1. amorphous In-Zn oxide (In:Zn = 1:2), Zn atom (bonded to 3 O; to 4 O without the defect; 2.50 Å from the defect) at an O vacancy with one H 4.2 Å away (charge -1; as H on metal; the missing O was bonded to 2 In and 2 Zn; the metals nearest to the vacant site are In at 1.6 Å, Zn at 2.0 Å, Zn at 2.5 Å, In at 3.1 Å and Zn at 3.3 Å): r2SCAN (remark: such values missed their lab check; a learned potential made the glass; it may ionize in a larger cell; metals trap two of the electrons, and in HSE06 such forms are almost never as stable as charge +1) ⁶⁷Zn quadrupole coupling constant (C_Q) 40.4 MHz, quadrupolar asymmetry 0.28
2. amorphous Ga-Zn-O with Ga:Zn = 1:5, Zn atom (bonded to 4 O; 3.69 Å from the defect) at interstitial H (charge -1; as a hydroxyl; nearest metals Ga at 2.4 Å, Zn at 2.4 Å, Zn at 2.8 Å, Zn at 3.0 Å and Zn at 3.1 Å): HSE06 on r²SCAN geometries (remark: such values missed their lab check; a learned potential made the glass; metals trap two of the electrons, and in HSE06 such forms are almost never as stable as charge +1; includes a lasting rearrangement of the glass) ⁶⁷Zn quadrupole coupling constant (C_Q) 8.9 MHz